Computed values

Calculations on the reaction Si-O + HCl → Si-Cl + H-O of one molecule with one Si-O bond in non-crystalline HfSiO4 (at one 1.6 Å bond picked for a low product, with the attacked Si bonded to 4 O, and the leaving O to 2 Si at an angle of 130° to the bond) with PBE0-D3(BJ) on r2SCAN+rVV10 geometries (remark: the same calculation in r2SCAN+rVV10 missed its lab check on reaction energies; a learned potential made the glass; the search is unsure in glasses with a metal; the molecule splits at another bond first; the attacked bond doesn't fully break) yield a reaction energy (from the free gas and the empty glass, negative if favourable) of -0.69 eV. Calculations on Ir(C2H4)2Cp adsorbed on Ir(111) precovered with 5.6 CO per nm² (1.61 nm² cell) with optB88-vdW//rev-vdW-DF2 (remark: the same calculation in rev-vdW-DF2 missed its lab check on clean surfaces) yield a formation energy (against Ir(C2H4)2Cp(g)) of -1.13 eV and a change in adsorption energy from the clean surface (positive if weaker) of -0.01 eV. Calculations on the V_Y-Hf_Y complex in cubic yttrium oxide [#206] (in its lowest form at each charge) with DD-r2SCAN (remark: not checked against measurements) yield a lowest principal value of the elastic dipole (positive if it expands the crystal) (charge -2, Fermi level at the valence band top) of -3.6 eV, a middle principal value of the elastic dipole (positive if it expands the crystal) (charge -2, Fermi level at the valence band top) of 0.8 eV and a highest principal value of the elastic dipole (positive if it expands the crystal) (charge -2, Fermi level at the valence band top) of 9.8 eV. With r2SCAN, we obtain for interstitial C near the interface of SiO2 on the polar faces of 4H-SiC (6.1 Å into the 4H-SiC from interface 2, the C face, (000-1), of 4H-SiC against SiO2, bonded to 1 C + 2 Si at charge +2, bonded to 4 Si at charge -2) (remark: one site in one model; a lower state of another sort isn't counted; the defect moves or rebonds away from this site; its depth differs with its charge; the same calculation in HSE06 missed its lab check) a transition level above valence band of 4H-SiC (-1/-2) of 2.31 eV. Calculations on the P_Si-Al_Si complex in Si2N2O (disilicon dinitride oxide) [#36] (charge -1, spin 1/2, about C1 symmetry, nucleus: Al with 1 O at 1.78 Å and 3 N at 1.82 to 1.84 Å, part of the defect, 2.9 Å from the atom with the most spin) with HSE06 (remark: this charge is never the stable one; the isotropic part lacks core polarization) yield an isotropic ²⁷Al hyperfine coupling a of -9.88 MHz and an axial ²⁷Al hyperfine coupling b (A∥ = a + 2b) of 0.34 MHz. With PBEsol on HSE06 geometries, we obtain for Tc_Zr in m-zirconia (charge -3, spin 1, about C1 symmetry, nucleus: Tc with 4 O at 1.98 to 2.13 Å and 2 Zr at 2.71 to 2.75 Å, part of the defect and with the most spin) (remark: transition-metal guests' couplings missed their lab check; this charge is never the stable one; the ground state is unsure; the orbital term is left out, and may be large) an isotropic ⁹⁹Tc hyperfine coupling a of -154 MHz and an axial ⁹⁹Tc hyperfine coupling b (A∥ = a + 2b) of 68.4 MHz. Calculations on a surface N atom (bonded to H, and to C of the adsorbate; 2.0 Å above the adsorbate-free surface's top heavy atom) beside reacted CO (turned into CH2NO (with NH2 from the slab, on Si)) on α-cristobalite SiO2(101) surface with 4.9 NH2 groups per nm² (coverage 0.61 per nm²) with HSE06 ΔSCF on r2SCAN+rVV10 geometries (remark: its lab check passed, but had no case like this; one of several forms of this termination; the surface is metastable, as it has a lower form; other products may be lower; less sure, as electrons probably drifted into a level that the hole pulls down) yield a core-level N 1s binding energy (from the vacuum level of the adsorbate-free surface, calibrated to one measured line) of 403.06 eV. With r2SCAN+rVV10, we obtain for layered hexagonal AlN alloyed with Zn and Ti (8.33% and 8.33% of the cation sublattice, respectively), flat layers imposed (clamped to the wurtzite phase's (0001) plane at -2% biaxial strain, one quasi-random Al40Zn4Ti4N48 cell) an effective coordination number of N of 3.3 and a mean bond length of N of 1.795 Å. With HSE06, we obtain for oxygen vacancy in amorphous indium–tantalum oxide (In:Ta atomic ratio 5:1) (mean over sites) (remark: a learned potential made the glass; probably too shallow; leaves out levels buried in the valence band, so may be too shallow; some of its traps are shallow in r2SCAN, and may ionise in a larger cell) a filled Kohn-Sham defect level relative to the conduction band minimum (charge 0) of -1.25 eV. With rev-vdW-DF2, we obtain for the bond-breaking step CH3OH* → CH3O* + H* on oxygen-precovered molybdenum (110), 10.7 O nm⁻² (1.12 nm² cell) (remark: this method missed its lab check on clean surfaces' barriers; the layer has a lower arrangement that the search missed) an activation barrier from the adsorbed reactant of 0.65 eV and an energy of the transition state less that on the clean surface, both relative to the gas of 0.21 eV. Calculations on H2O* dissociation to OH* + H* on the RuAl(110) surface exposing both Al and Ru with rev-vdW-DF2 (remark: not checked against measurements) yield a reaction energy (each species adsorbed separately) of -0.92 eV. With RPBE on r2SCAN geometries, we obtain for the recoil ejection of GeH2 from the surface of H-terminated Si0.5Ge0.5(100)-(2×1) (one H per dimer atom) after addition of 2.4 HCl per nm² (kick along the outward normal to the group GeH2 as a whole, which has 2 Ge-Si bonds to the surface and whose Ge lies 3.18 Å below the highest atom, 1.22 nm² cell at 0 K) (remark: not checked against measurements) a frozen-atom removal energy (to take neutral GeH2 far away with every atom frozen) of 3.86 eV. With RPBE//rev-vdW-DF2, we obtain for the reaction CoH(PF3)4* → Co(PF3)4* + H* on Co/Si-terminated CoSi(100) precovered with 5.1 CH3 per nm² (1.56 nm² cell) (remark: it may split as it lands; the barrier may be too high, as the path starts above the reactants' lowest state; the reactant is unbound in this method, so this means little) an activation barrier from the adsorbed reactant of 1.81 eV. With ωB97M-V/SMD//B3LYP-D4, we obtain for the intermediate in the aqueous cleavage of the Ti-O bond of Ti(OH)3-OTi(OH)3 (a cluster model of TiO2) by HF (2 further explicit waters, etchant at 1 mol/L, a path on which the metal first binds the new group; at this point: with the bond whole and a new group other than water on the metal) a Ti-O Wiberg bond order (bond to the leaving group) of 0.74, an intrinsic atomic orbital charge on the central Ti of 1.52 e, an intrinsic atomic orbital charge on the leaving O of -0.73 e and a Ti-F Wiberg bond order (new bond) of 0.68. Calculations on a C atom (in C6H17HfN2O; bonded to 2 H, N and C; C-N 1.49 Å, C-C 1.52 Å) of the adsorbed product of the step O-Hf(NEtMe)3* + H2O → O-Hf(NEtMe)2(OH)* + HNEtMe (earlier: Hf(NEtMe)4 binds at O-H and loses NEtMe as HNEtMe) on a-InGaZnO4 with OH coverage of 6.9 nm⁻² (coverage 0.86 per nm²) with PBEsol ΔSCF on r2SCAN+rVV10 geometries (remark: its lab check passed, but had no case like this; one small patch, and a learned potential made the glass; the surface is metastable, as it has a lower form; the product may have lower forms) yield a core-level C 1s binding energy (from the vacuum level of the adsorbate-free surface, calibrated to one measured line) of 290.15 eV. Calculations on a surface Hf atom (bonded to 4 O and 2 F, and to C of the adsorbate; 1.1 Å below the adsorbate-free surface's top heavy atom) beside intact adsorbed SiMe3(NHSiMe3) on fluorinated monoclinic HfO2(001), with 7.6 bridging F per nm² (coverage 0.95 per nm²) with r2SCAN ΔSCF on r2SCAN+rVV10 geometries (remark: its lab check passed, but had no case like this; one of several forms of this termination; the surface is metastable, as it has a lower form; less sure for a transition metal in a compound) yield an initial-state part of the Hf 4f7/2 shift (relative to the substrate's own line) of -0.05 eV. Calculations on an O atom (bonded to 2 In and 2 Zn; 3.13 Å from the defect) at an O vacancy holding one H (charge +1; as H on metal; the missing O was bonded to 3 In; nearest metals In at 1.7 Å, In at 2.0 Å, In at 3.3 Å, Zn at 3.5 Å and In at 3.6 Å) in a-In-Zn-O (cation ratio In:Zn = 2:1) with HSE06 on r2SCAN geometries (remark: such values missed their lab check; a learned potential made the glass; includes a lasting rearrangement of the glass) yield a quadrupole coupling C_Q of ¹⁷O of -2.45 MHz. With PBEsol on r2SCAN geometries, we obtain for Ga_Ta in TaN (tantalum nitride) [#189] (the lowest of the inequivalent sites) (remark: not checked against measurements; may not be converged with the cell's size) a solution energy (against bulk Ga and bulk Ta) of 3.09 eV. Calculations on an O atom (neighbours Ga at 1.87 Å (which has 4 O), Ga at 1.89 Å (4 O), Zn at 1.99 Å (4 O)) in a-Ga-Zn-O (cation ratio Ga:Zn = 2:1) (defect-free, quenched sample 8, 1 eV broadening, energy scale calibrated to ZnO's measured peak) with LAK with a full core hole on r2SCAN geometries (remark: not checked against measurements; a learned potential made the glass) yield a peak cross-section of the O K-edge absorption (1st of 2 peaks) of 1.30 Mb and a peak cross-section of the O K-edge absorption (2nd of 2 peaks) of 0.54 Mb. Calculations on Ga on Al's site next to a vacancy of N in wurtzite AlN [P63mc] (net spin 0 μB at charge +3 and 1 μB at charge +2) with DD-r2SCAN (remark: such values missed their lab check) yield an emission width at 0 K (electron capture at charge +3) of 0.55 eV. Calculations on Hf on In's site near the interface of amorphous HfO2 on amorphous In3GaZn2O8 (0.8 Å into the amorphous In3GaZn2O8 from interface 2, at a site bonded to 6 O, Fermi level at the VBM of amorphous In3GaZn2O8, against hcp Hf and tetragonal In) with HSE06 (remark: one site in one model; a hybrid's energy for a metal is a doubtful reference; not checked against measurements) yield a formation energy (charge +1) of -8.00 eV. Calculations on MoO2Br2 adsorbed on Si-terminated Mo3Si(110) precovered with 11.8 O per nm² (1.35 nm² cell) with optB88-vdW//rev-vdW-DF2 (remark: the same calculation in rev-vdW-DF2 missed its lab check on clean surfaces; the surface itself rearranges; the layer rearranges into a higher form than its reference, and a lower one may exist; the layer has a lower arrangement that the search missed) yield an adsorption energy (negative if bound) of -2.30 eV. With PBEsol on r2SCAN+rVV10 geometries, we obtain for a zero-bias MIM junction of FE ZrO2(111) (Pca2_1) with Ru(0001) on both sides (6 cation planes thick, hcp Ru strained to fit the film, abrupt single-domain model, polarization counted from cubic fluorite, with 1/2 O removed and 1/2 F added for each outermost cation at its top interface) (remark: not checked against measurements) a difference between the polarities in the two interfaces' mean electron barrier (polarized up minus down) of 0.02 eV and an energy difference between the polarities (polarized up minus down) of -0.14 J/m². With r2SCAN, we obtain for a Zn atom (bonded to 4 O; 3.92 Å from the defect) at an O vacancy holding two H (charge +2; as one H on metal and a hydroxyl; the missing O was bonded to 2 Ga and 1 Zn; nearest metals Ga at 1.8 Å, Ga at 1.9 Å, Zn at 2.6 Å, Zn at 3.2 Å and Ga at 3.4 Å) in amorphous In-Ga-Zn oxide (In:Ga:Zn = 1:3:6) (remark: not checked against measurements; a learned potential made the glass; without the cell's charged background, about 0.2 eV higher per unit of positive charge; with the core hole its sign may differ) an initial-state Zn 1s binding-energy shift (relative to its element's mean in the defect-free film) of -0.30 eV and an initial-state Zn 1s binding-energy shift (relative to the same atom without the defect) of 0.00 eV. Calculations on the transition state for the gas-phase ligand-exchange reaction SiHCl3 + Ga(CH3)3 → SiCl3CH3 + GaH(CH3)2 (singlet path) with ωB97X-D3(BJ) yield a Si-H distance (breaking bond) of 1.64 Å, a Si-H Mayer bond order (breaking bond) of 0.50, a Ga-C distance (breaking bond) of 2.36 Å, a Ga-C Mayer bond order (breaking bond) of 0.26, a Si-C distance (forming bond) of 1.99 Å and a Si-C Mayer bond order (forming bond) of 0.92. With ωB97X-D3(BJ), we obtain for gaseous CoH(cod) (name: (1,5-cyclooctadiene)hydridocobalt) (remark: a ground state's spin is unsure) a Co-H distance (center to ligand) of 1.608 Å, a shortest Co-C distance (center to ligand) of 2.074 Å, a longest Co-C distance (center to ligand) of 2.453 Å and a H-Co-cod angle of 147 degrees. Calculations on the reaction N-H* + N-SiHCl2* → (N)2SiHCl* + HCl (later ligand exchange; following N-H* + SiHCl3 → N-SiHCl2* + HCl; the grafted Si is bonded to one NH of the surface) on β-Si3N4(0001) substrate with reactive-site densities of 6.0 NH2/nm² and 6.0 NH/nm² (1.50 nm² cell) with HSE06-D3(BJ)//r2SCAN+rVV10 (remark: r2SCAN+rVV10 missed its lab check on barriers; a higher saddle may lie on the way; the path ends above the lowest product, and the step's own rise may be far lower; the saddle covers only a later part of the step) yield an overall barrier (largest rise from any state to a later one, desorption included) of 1.81 eV. With PBEsol, we obtain for the band of the skeletal bend at N bonded to two C and two Ru (mixed with the antisymmetric Ru-N stretch of N bonded to two C and two Ru; the 2nd highest in wavenumber of 3 such; one mode per cell) at the reacting site before the step NMe2* → NMe* + CH3* (earlier: NMe2 is adsorbed alone) on adsorbate-free Ru(0001) (1.0 nm² cell) (remark: such values missed their lab check in r2SCAN+rVV10) a harmonic wavenumber of 403 cm-1. Calculations on the step Si3H8* → SiH3SiH2SiH2* + H* on F-precovered CsCl-type RuSi(110) (Ru/Si termination, 12.3 F nm⁻²) (0.97 nm² cell) with r2SCAN+rVV10//rev-vdW-DF2 (remark: the same calculation in rev-vdW-DF2 missed its lab check on clean surfaces' barriers; the layer has a lower arrangement that the search missed; the surface itself rearranges; counts from the reactant's rearranged layer; may include a further rebuilding of the surface) yield an energy of the transition state relative to the gas-phase reactant of -0.95 eV. With r2SCAN with half a core hole, we obtain for an O atom (of a hydroxyl; neighbours Ga at 1.85 Å (which has 4 O), In at 2.16 Å (5 O); H at 0.990 Å; 0.99 Å from the defect) at interstitial H (charge +1; as a hydroxyl; nearest metals Ga at 2.4 Å, Ga at 2.6 Å, In at 2.8 Å, Zn at 3.1 Å and In at 3.3 Å) in amorphous In-Ga-Zn-O (In:Ga:Zn = 1:1:2) (1 eV broadening, energy scale calibrated to ZnO's measured peak) (remark: not checked against measurements; a learned potential made the glass) a peak cross-section of the O K-edge absorption (1st of 3 peaks) of 0.77 Mb, a peak cross-section of the O K-edge absorption (2nd of 3 peaks) of 1.28 Mb and a peak cross-section of the O K-edge absorption (3rd of 3 peaks) of 1.31 Mb. Calculations on an orthorhombic (Pca2_1) HfO2(001) ferroelectric capacitor with O-terminated IrO2(100) electrodes at zero bias (8 cation planes thick, rutile IrO2 strained to fit the film, abrupt single-domain model, polarization counted from cubic fluorite, polarized from bottom to top, with one O moved from the film's outermost layer into the electrode at the top interface, one per 79 Å², neutral cell) with PBEsol on r2SCAN+rVV10 geometries (remark: the same calculation in r2SCAN+rVV10 missed its lab check; the electrode is strained by up to 5.1%; the film became distorted at an interface) yield an energy to move that O into the electrode of 5.82 eV. With ωB97X-D3(BJ), we obtain for the reaction of SiHCl2N(CH3)2 with HCl to form SiCl3N(CH3)2 and H2 in the gas phase a Si-Cl distance (new bond in the first product) of 2.04 Å, a Si-Cl Mayer bond order (new bond in the first product) of 1.20, a Hirshfeld charge on the Si in the first product of 0.38 e, a H-H distance (new bond in the second product) of 0.76 Å and a H-H Mayer bond order (new bond in the second product) of 1.00.